compound	symmetry	system	theory	remark	result	measured
AlKO2	Pna21, No. 33	-	HSE06	-	min. optical phonon freq. at Γ (imag. as negative) 66.33 1/cm	-
AlLiRb2F6	P-3m1, No. 164	under biaxial strain of -3% in the (11-20) plane, other dimensions fixed	PBEsol	without LO-TO splitting	highest phonon wavenumber at q = 0 (without LO–TO splitting) 730 1/cm	-
Hf2ZrC2	R-3m	-	HSE06	without LO-TO splitting	highest phonon wavenumber at q = 0 (without LO–TO splitting) 596 1/cm	-
Ga4CdMgO8	F-43m, No. 216	-	HSE06	-	theoretical direct band gap 4.073 eV	-
LiNbO3-type MgSiO3	-	-	TPSS	-	ΔH_f -2.74 eV atom⁻¹	MgSiO3 (enstatite, Pbca): formation enthalpy = -1545.6 kJ/mol, or -3.2038 eV/atom (298 K, assessed for consistency with phase equilibria)
ZnTi2Mg	P4mm, No. 99	-	r2SCAN	-	atomic volume 17.3 A^3/atom	-
SnZnCa	P4/nmm, No. 129	-	PET-OMAD-S (machine-learned potential)	-	min. optical phonon freq. at Γ (imag. as negative) 56.23 1/cm	-
Al2MoTi5C4	P3m1, No. 156	-	HSE06	-	ΔH_f -0.85 eV atom⁻¹	-
BeCd2SeTe2	Imm2, No. 44	-	PET-OMAD-S (machine-learned potential)	without LO-TO splitting	highest phonon wavenumber at q = 0 (without LO–TO splitting) 442 1/cm	-
NaCu2Ag3Cl6	C2	-	B3PW91	-	theoretical energy gap 2.68 eV	-
Cd3ZnS4	P-43m, No. 215	-	HSE06	doubtful: it includes the strain energy of another functional's geometry	alloy formation enthalpy from the F-43m parent compounds ZnS and CdS 9.995 meV per atom	-
TiHfSi	P4/nmm, No. 129	+2.4% [110] uniaxial strain, lateral dimensions fixed	r2SCAN+SOC	-	density of states within about 0.2 eV of the Fermi energy 0.783 states/eV per atom; energy relative to the unstrained structure 7.279 meV per atom; applied uniaxial stress (σ > 0 for tension) 5.677 GPa	-
InScSSe	R3m, No. 160	-	HSE06	-	theoretical energy gap 0.49 eV	-
AlRuTa	P-62m, No. 189	-	PBEsol	-	ΔH_f -0.43 eV atom⁻¹	-
GaSeI	P21/m, No. 11	-	PBEsol+D3(BJ)	doubtful: it relaxed to a cell whose proportions differ from the given one's by over 8%; without LO-TO splitting	highest phonon wavenumber at q = 0 (without LO–TO splitting) 292 1/cm	-
TaSi4C3Ge2	Cm, No. 8	-	PET-OMAD-S (machine-learned potential)	without LO-TO splitting	highest phonon wavenumber at q = 0 (without LO–TO splitting) 852 1/cm	-
Ba3SSe2	P-3m1, No. 164	-	PET-MAD-S 1.6 (machine-learned potential)	without LO-TO splitting	highest phonon wavenumber at q = 0 (without LO–TO splitting) 213 1/cm	-
SnGe4Si	Imm2, No. 44	under 3 GPa	MS2	-	theoretical energy gap 0.38 eV	-
ScLaPt2Al2	P-3m1	-	PBEsol	-	min. optical phonon freq. at Γ (imag. as negative) 70.11 1/cm	-
AuSc5	C2/m, No. 12	-	r2SCAN+D3(BJ)	-	atomic volume 22.4 A^3/atom	-
PbSnHfBa3O9	P3m1, No. 156	-	r2SCAN	without LO-TO splitting	highest phonon wavenumber at q = 0 (without LO–TO splitting) 770 1/cm	-
Ga2NiZr6	P-62m, No. 189	under 6 GPa	r2SCAN	-	atomic volume 19.0 A^3/atom	-
Nb2MgO6	Amm2, No. 38	-	r2SCAN+D3(BJ)	doubtful	electron effective mass m* 1.83 m_0	-
AlBNP	P3m1	-3% uniaxial strain along [1-100], other dimensions held	r2SCAN	-	⟨d_NN⟩ 1.753 angstrom; d_min(N–first shell) 1.602 angstrom; longest N–X distance (X = first-shell neighbor) 1.602 angstrom	-